First-principles data

crystal	space group	case	method	remark	result
wurtzite Zn₀.₆₇Mg₀.₃₃O with 8.33% Li on the cation sublattice compensated by V_O on 4.17% of O sites	-	zero stress, single Zn₂₈Mg₁₆Li₄O₄₆ SQS, lowest-energy unconstrained switching path found, 48 f.u. reversed	r2SCAN+rVV10	-	volume per cation site (at the transition state) 22.71 Å³; c/a ratio (at the transition state) 1.358; computed band gap (at the transition state) 1.86 eV
4H-SiC	P63mc	Be on Si's site next to interstitial F, 4H polytype, charge -1, on the Si site with 4 C at 1.89 to 1.90 Å, atom: F with 1 C at 1.46 Å and 1 Be at 1.54 Å, part of the defect	PBEsol ΔSCF on r2SCAN geometries	such values missed their lab check, which had only other elements	core-level F 1s binding-energy shift (relative to F on C's site at charge +1) -1.09 eV
adsorbed CH₂CH₂I on Rh(111) (cyclopentadienyl precoverage 1.9 nm⁻²)	-	slab cell with a surface area of 1.57 nm²	r2SCAN+rVV10//rev-vdW-DF2	the same calculation in rev-vdW-DF2 missed its lab check on clean surfaces; an adsorbed state may be short-lived; the slab's lower magnetic state isn't used	formation energy (against CH4(g), HI(g) and H2(g)) 0.69 eV
clean GaAs(110) slab	-	surface Ga atom (bonded to 3 As, and to N of the adsorbate; 0.3 Å below the adsorbate-free surface's top heavy atom; one of 2 alike) beside intact adsorbed Hf(NMe2)4, at a coverage of 0.74/nm²	r2SCAN+rVV10	-	shortest bond length Ga-As 2.42 Å; longest bond length Ga-As 2.49 Å; bond length Ga-N (to the adsorbate) 2.07 Å
amorphous oxide with a metal composition of In:Ga:Zn = 2:1:3	-	O atom (bonded to 1 Ga and 2 Zn at 1.79 to 1.94 Å), pristine, quenched model 4	r²SCAN	such values missed their lab check; a learned potential made the glass	quadrupole coupling C_Q of ¹⁷O 4.57 MHz; field-gradient asymmetry η 0.44
single V adatom on clean InP(110)	-	-	GGA-PBEsol	the same calculation in r2SCAN+rVV10 missed its lab check on metal adatoms; the adatom is metastable, as it's lower once it enters or rearranges the surface; it lies within the top layers, so is no ordinary adatom; functionals disagree on its spin	adsorption energy from the free atom (negative if bound) -3.768 eV
0.25 ML O(fcc)/Ir(111)-(2×2)	-	O atom (in C3CoNO4; bonded to C; O-C 1.13 Å) of reacted Co(CO)3(NO) (split into C2CoNO3 (on Ir) and CO (on Ir and O)), at a coverage of 0.98/nm²	r2SCAN+rVV10	other products may be lower	height above the adsorbate-free surface's top heavy atom 4.1 Å
the aqueous cleavage of the Al-O bond of Al(OH)2(H2O)-OSi(OH)3 (a cluster model of a silicate of Al) by HCl	-	3 further explicit waters, etchant at 1 mol/L, its parts already together, a path on which the metal first binds the new group	r2SCAN-D4/SMD//B3LYP-D4	this method missed its lab check; the metal has fewer neighbors than in many solids, so may react far more easily than its film; the metal may hold too few waters; ωB97M-V's barriers on metals are below measured ones; forms with a further bridge, which can be much lower, were left out	Gibbs energy barrier at 25 °C (largest rise from the reactants or any minimum reached first) 56.4 kJ/mol; log10 of the Eyring rate per bond in s⁻¹ (25 °C, 1 mol/L of preassociated etchant) 2.9
tantalum nitride	#187	Pt atom occupying a Ta lattice site	r²SCAN	-	Bader charge of Pt -0.21 e; magnetic moment of Pt 0 μB; relaxation volume 2.0 Å³; shortest Pt-N distance 2.24 Å; shortest Pt-Ta distance 2.63 Å
substitutional F on the O site in amorphous Ga-Zn-O (Ga:Zn = 1:1)	-	-	DD-PBE0	a learned potential made the glass; not checked against measurements	standard deviation over sites of the reaction energy of filling the O vacancy (from ½F2, charge 0 when empty and +1 when filled, Fermi level at the conduction band minimum) 0.38 eV; standard deviation over sites of the reaction energy of filling the O vacancy (from ½F2, charge +2 when empty and +1 when filled, Fermi level at the conduction band minimum) 0.53 eV
α-gallium nitride	-	Ge atom occupying a Ga lattice site next to a Mn atom occupying a Ga lattice site, net spin moment: 4 μB for charge +1, 5 μB for charge 0	DD-r2SCAN + one-dimensional multiphonon theory with HSE06 coupling	other routes probably dominate; such values missed their lab check badly, and real capture can be far faster	direct multiphonon capture cross-section at 300 K (electron capture at charge +1) 2.9e-22 cm²
amorphous oxide with a metal composition of In:Ga:Zn = 2:3:1	-	In atom (neighbours O at 2.11, 2.12, 2.14, 2.17 and 2.28 Å; nearest metal Ga at 3.11 Å; 4.2 Å from the defect) at an O vacancy with one H 2.3 Å away (charge 0; as H on metal; the missing O was bonded to 2 In and 1 Ga; the metals nearest to the vacant site are Ga at 1.7 Å, In at 1.8 Å, In at 2.5 Å, Ga at 2.9 Å and Zn at 3.1 Å)	LAK on r2SCAN geometries	a learned potential made the glass; this form is never the stable one in HSE06	net s spin on the atom (in its PAW sphere) 0.002 electrons; net p spin on the atom (in its PAW sphere) 0.002 electrons; net d spin on the atom (in its PAW sphere) 0.000 electrons